Simulation summary

formula & space group & system & theory & remark & electronic density of states near the Fermi level (within about 0.2 eV) [states/eV per atom] \\
\hline
LiPd (11$\bar{2}$0) surface & P$\bar{6}$m2, #187 & 9.6 Å film & DFT-PBE & doubtful & 0.391 \\